DFT results

Y4LaS6 (#63) by r²SCAN -> T_lum (film thickness 10 nm) 78 %, width of the photon-energy range with hyperbolic dispersion 0.49 eV, interband ε_2 averaged over 800–2500 nm 9.5
Al3Cr (#12) by r²SCAN -> logarithmic volume derivative of the magnetic moment 1.54, B 96.2 GPa
Ce4UN5 (I4/mmm) by r²SCAN -> U magnetic moment -1.51 μ_B
NiCoAs2 (#164) by r²SCAN -> unscreened plasma frequency 5.02 eV, root-mean-square Fermi velocity 4.87 ×10⁵ m/s, ρ_0 × λ 10.1 ×10⁻¹⁶ Ω m², minimum plasma frequency 4.78 eV, largest principal plasma frequency 5.14 eV, best-axis ρλ 9.58 ×10⁻¹⁶ Ω m²
Fe7P6O24 (#2) by r2SCAN+U -> stiffness matrix element C11 262 GPa, stiffness matrix element C12 83.9 GPa, stiffness matrix element C13 68.6 GPa, stiffness matrix element C22 202 GPa, stiffness matrix element C23 81.9 GPa, stiffness matrix element C33 164 GPa
LiCl2 (#2) by r2SCAN+rVV10 -> valence-band separation E_v1 − E_v2 0.15 eV
La3Y5O12 (P1) by r²SCAN -> average Bader charge of La 2.09 e, average Bader charge of Y 2.21 e, average Bader charge of O -1.45 e
Ga3RuHo (#221) by r²SCAN -> DOS at E_F 0.32 per eV per atom
Rb2Pa3UO12 (R-3m) by r²SCAN -> magnetic polarization J 0.024 T, electron spin polarisation at ε_F -47 %
GaCo4Ge3 (#146) by r²SCAN -> theoretical band gap 0.00 eV
Ti4O3F9 (#5) by r2SCAN+U -> magnetic moment 0.06 μ_B/atom
ZrCuAgAl (F-43m) by r²SCAN -> bulk modulus B 132 GPa
TaFeLaCaO6 (#7) by r2SCAN+U shifted to the HSE06 gap -> threshold energy for direct absorption of 1 per micrometer 3.20 eV, theoretical absorption onset relative to the band gap 0.14 eV, threshold energy for direct absorption of 10 per micrometer 4.85 eV, direct optical absorption coefficient α at λ = 589 nm 0.00 per μm, η_max of an ideal 0.5 μm thick solar cell (direct transitions only) 2.5 %
TaHS (#164) by r2SCAN+rVV10 -> DOS at E_F 0.12 per eV per atom
SnCoSc3 (#194) by r²SCAN -> bulk modulus B 71 GPa
ZnPtPd3 (#15) by r²SCAN -> interband ε_2 averaged over 800–2500 nm 60